Simulation summary

PBEsol ΔSCF on r2SCAN+rVV10 geometries predicts that a Si atom (bonded to 2 H and 2 Cl, and to N of the surface) of intact adsorbed SiH2Cl2 on Si(100)-(2×1) with one NH2 and one H coadsorbed on each dimer in a non-alternating arrangement along the row (adsorbed at an areal density of 0.85/nm²) (remark: its lab check passed, but had no case like this; at best metastable, as a reacted form is lower) has a Si 2p3/2 core-level binding energy (CLBE, from the surface's pre-adsorption vacuum level, aligned to one measured peak) of 105.83 eV and a silicon 2p3/2 core-electron binding energy shift (ΔCEBE) from the same level in the substrate of 2.44 eV.